Calculated properties

We ran LDA on PbSnP2 (space group P3m1) (remark: doubtful: the gap is so narrow that the bands may be inverted) and found that its direction-averaged hole mass mh (harmonic mean) is 0.359 mₑ.
When Pb2ScTaS6 (space group No. 12) (uniaxially strained by -0.5% along [100]) is calculated with PBE, the direction-averaged hole mass mh (harmonic mean) is 0.491 mₑ, the elastic strain energy is 0.150 meV atom⁻¹ and the tension-positive uniaxial stress is -0.388 GPa.
When Cu2GaAlO4 (space group P-3m1) is calculated with revTPSS (remark: doubtful), the direction-averaged hole mass mh (harmonic mean) is 4.013 mₑ.
When La4Zr3O12 (space group No. 148) is calculated with PBE, the direction-averaged hole mass mh (harmonic mean) is 1.147 mₑ.
We ran PBEsol on BaSrSnZrO6 (space group No. 47) (remark: doubtful) and found that its direction-averaged hole mass mh (harmonic mean) is 1.156 mₑ.
We ran PBE on SnSi5C6 (space group No. 156) and found that its direction-averaged hole mass mh (harmonic mean) is 0.569 mₑ.
When ordered Sc0.25Al0.75N (space group No. 8) (-1% (100) biaxial strain) is calculated with r2SCAN, the direction-averaged hole mass mh (harmonic mean) is 3.087 mₑ, the elastic strain energy is 2.628 meV atom⁻¹ and the mean in-plane stress (negative in compression) is -3.611 GPa.
We ran r2SCAN+D3(BJ) on Al2Ge4O11 (space group No. 2) (uniaxially strained by +1% along [010], zero transverse strain) and found that its direction-averaged hole mass mh (harmonic mean) is 3.340 mₑ, its elastic strain energy is 0.414 meV atom⁻¹ and its tension-positive uniaxial stress is 1.432 GPa.